Computed values

Formula & Case & Method & Remark & Solution energy relative to bulk Ge [eV] \\
\hline
Ge_i in amorphous W$_{64}$B$_{20}$N$_{16}$ & optimized from starting points in the largest free-volume pockets, avg. over sites & r2SCAN & not checked against measurements; a learned potential made the glass; the glass settled further at some sites & 0.93 \\